DFT results

formula, symmetry, case, method, result
TiZrN2, P-6m2, -, r²SCAN, calculated band gap 0.00 eV
AlInPBr, Pm, 4 + 4 superlattice, PBEsol, density 4.221 g/cm³; mean distance to the nearest neighbour 2.505 Å; lattice constant a 4.651 Å; lattice constant b 3.969 Å; lattice constant c 21.54 Å; β of the conventional cell 90.21 °